## Li$_{2}$KP$_{9}$ (P1, #1)
HSE06 hybrid DFT results
formation energy: -0.34 eV/atom